First-principles data

Formula	Symmetry	System	Method	Remark	Surface energy [J/m²]	lab value
Zr3Ti2VC6	C2/m	(010) surface, 9.6 Å film	r2SCAN	doubtful: it includes the strain energy of another functional's geometry	3.3	-
(110)-oriented CsCl-type cesium auride surface	Pm3̄m, #221	12.4 Å thick	PBE	-	0.1	-
(111)-oriented silver surface	Fm3̄m, #225	7.0 Å thick	SCC-DFTB (tight binding)	-	1.1	Ag (Fm-3m): mean surface energy = 1.086 J/m²
(112̄0)-oriented B₂NP surface	R3m, #160	8.7 Å thick	PW91	doubtful: it includes the strain energy of another functional's geometry	0.4	-